With r2SCAN, we obtain for InMnRh₂ (space group P4/mmm) a volume magnetization μ_0M of 0.90 T and a P(E_F) of 16 %. With r2SCAN+rVV10, we obtain for Cs8Au3Br4F (space group R-3m) an average net Bader charge per Cs atom of 0.82 e, an average net Bader charge per Au atom of -0.78 e, an average net Bader charge per Br atom of -0.83 e and an average net Bader charge per F atom of -0.90 e. With r2SCAN+rVV10, we obtain for IF₃ (iodine trifluoride) (space group Pnma) a 11 component of the elastic stiffness tensor in Voigt notation of 33.4 GPa, a 12 component of the elastic stiffness tensor in Voigt notation of 9.4 GPa, a 13 component of the elastic stiffness tensor in Voigt notation of 11.4 GPa, a 22 component of the elastic stiffness tensor in Voigt notation of 102 GPa, a 23 component of the elastic stiffness tensor in Voigt notation of 7.8 GPa and a 33 component of the elastic stiffness tensor in Voigt notation of 43.7 GPa. Calculations on ScTi4N6 (space group Cmcm) with r2SCAN yield an imaginary part of the interband dielectric function at 3 eV of 10 and an imaginary part of the interband dielectric function at 5 eV of 9.6. Calculations on TlFePuO6 (space group P-31c) with r2SCAN shifted to the HSE06 gap yield a calculated E_onset − E_g of 0.04 eV, a direct-transition absorption onset at α = 10 × 10⁴ cm⁻¹ of 2.25 eV, a direct absorption coefficient at 589 nm of 0.00 per μm and a theoretical maximum power conversion efficiency of a 0.5 μm thick solar cell from direct absorption of 17.6 %. Calculations on Ir₄Pt (space group Immm) with r2SCAN yield a ρλ along the worst axis of 5.73 ×10⁻¹⁶ Ω m². Calculations on Ga₂InSn (space group P4/mmm) with r2SCAN yield a density of states at the Fermi level of 0.44 per eV per atom. Calculations on CuSc₆Te₂ (space group P6̄2m) with r2SCAN yield a calculated fundamental gap including spin–orbit effects of 0.00 eV.